Simulation summary

PBEsol+D3(BJ) predicts that AgIn [Pm-3m] has a density of states within about 0.2 eV of the Fermi level of 0.374 states/eV per atom, an elastic constant C11 of 80.85 GPa, an elastic constant C12 of 98.73 GPa and an elastic constant C44 of 7.30 GPa.
DFT (PBEsol) gives ZrNbMo2N4 [P2/m] (ε_biax = +0.75% in the (001) plane) a density of states within about 0.2 eV of the Fermi level of 0.330 states/eV per atom, an energy relative to the unstrained cell of 2.362 meV/atom and a mean in-plane stress, positive in tension of 4.692 GPa.